DFT results

Q: What does DD-RSH-CAM give for Ca$_6$ClF$_2$N$_3$ (space group P$\bar{3}$m1)?
A: The computed excess of the smallest direct bandgap over the fundamental bandgap at the DD-RSH-CAM level is 0.00 eV.

Task: estimate the DD-RSH-CAM with spin-orbit coupling result for Sc$_2$SrTe$_4$ (space group Pnma).
Answer: computed excess of the smallest direct bandgap over the fundamental bandgap at the DD-RSH-CAM level 0.00 eV

Task: estimate the DD-RSH-CAM result for B-type scandium(III) oxide (space group C2/m).
Answer: computed excess of the smallest direct bandgap over the fundamental bandgap at the DD-RSH-CAM level 0.29 eV

Q: What does DD-RSH-CAM with spin-orbit coupling give for scandium(III) selenite (space group P6$_3$/m)?
A: The computed excess of the smallest direct bandgap over the fundamental bandgap at the DD-RSH-CAM level is 0.09 eV.

Task: estimate the DD-RSH-CAM with spin-orbit coupling result for beta-quartz-type aluminum orthoarsenate.
Answer: computed excess of the smallest direct bandgap over the fundamental bandgap at the DD-RSH-CAM level 0.01 eV

Q: What does DD-RSH-CAM with spin-orbit coupling give for BiScO3 (space group C2/c)?
A: The computed excess of the smallest direct bandgap over the fundamental bandgap at the DD-RSH-CAM level is 0.16 eV.